Formula; Symmetry; System; Method; Remark; Result
α-aluminium oxide; R-3c; Cl–Zr complex (Cl_O–Zr_Al), charge 0, spin 1, about C1 symmetry, nucleus: O with 3 Al at 1.78 to 1.92 Å and 1 Zr at 2.11 Å, 2.11 Å from the atom with the most spin; r²SCAN on HSE06 geometries; "the ground state is unsure; in a test radical the isotropic part was over 25% off the all-electron value"; "isotropic ¹⁷O hyperfine coupling a -5.14 MHz; axial ¹⁷O hyperfine coupling b (A∥ = a + 2b) 2.32 MHz"
hafnon (hafnium orthosilicate); -; Al–Si complex (Al_Si–Si_Hf), charge -2, spin 1/2, about C1 symmetry, nucleus: O with 1 Si at 1.59 Å and 1 Hf at 2.07 Å, 2.75 Å from the atom with the most spin; PBEsol on HSE06 geometries; -; "isotropic ¹⁷O hyperfine coupling a -51.5 MHz; axial ¹⁷O hyperfine coupling b (A∥ = a + 2b) -4.69 MHz; quadrupole coupling eQVzz/h of ¹⁷O -2.44 MHz; net spin on the atom (in its Voronoi cell) 0.051 electrons"
MgO; Fm-3m; Nb on Mg's site, charge 0, spin 3/2, about Oh symmetry, nucleus: O with 5 Mg at 2.02 to 2.12 Å and 1 Nb at 2.21 Å, 2.21 Å from the atom with the most spin, mean of 6 alike; PBEsol on HSE06 geometries; -; "isotropic ¹⁷O hyperfine coupling a 1.06 MHz; axial ¹⁷O hyperfine coupling b (A∥ = a + 2b) 2.13 MHz; quadrupole coupling eQVzz/h of ¹⁷O -0.75 MHz; net spin on the atom (in its Voronoi cell) 0.111 electrons"
ferroelectric orthorhombic hafnium dioxide; -; N–Si complex (N_O–Si_Hf), charge 0, spin 1/2, on the O site with 3 Hf at a mean 2.10 Å, about C1 symmetry, nucleus: O with 1 Si at 1.73 Å and 2 Hf at 2.19 to 2.46 Å, 2.4 Å from the atom with the most spin; DFT-HSE06; "this charge is never the stable one; the electron may be partly the host's own"; "isotropic ¹⁷O hyperfine coupling a -30.3 MHz; axial ¹⁷O hyperfine coupling b (A∥ = a + 2b) -12.3 MHz; quadrupole coupling eQVzz/h of ¹⁷O -4.10 MHz; field-gradient asymmetry η 0.72; net spin on the atom (in its Voronoi cell) 0.069 electrons; net s spin on the atom (in its PAW sphere) 0.004 electrons"